Calculated properties

r2SCAN meta-GGA run on AlHMgTh in P-6m2, #187 finished: volume per atom = 19.0 Å^3/atom
DFT (PBEsol) run on CaY2C6 in I4/mmm finished: volume per atom = 13.9 Å^3/atom
r2SCAN+rVV10 run on B2N2Zn in R-3m, #166 finished: volume per atom = 10.6 Å^3/atom
r2SCAN meta-GGA run on CoSn in P6/mmm, #191 finished: volume per atom = 16.6 Å^3/atom
r2SCAN+rVV10 run on Cl4HgRb2 in P4/mmm, #123 finished: volume per atom = 33.2 Å^3/atom
r2SCAN meta-GGA run on InMg2Sr in Cmcm, #63 finished: volume per atom = 28.7 Å^3/atom
DFT (PBEsol) run on TaVC2 in R-3m finished: volume per atom = 9.9 Å^3/atom
r2SCAN meta-GGA run on BrN3Rb2 in Pmc21, #26 finished: volume per atom = 24.5 Å^3/atom
r2SCAN+rVV10 run on C2Zn in P-6m2, #187 finished: volume per atom = 11.0 Å^3/atom
DFT (PBEsol) run on LiN3NbZr in Imm2, #44 finished: volume per atom = 10.6 Å^3/atom
rev-vdW-DF2 run on GaTeI in P21/c finished: volume per atom = 35.2 Å^3/atom
r2SCAN meta-GGA run on IMgPZn in Pna21, #33 finished: volume per atom = 29.7 Å^3/atom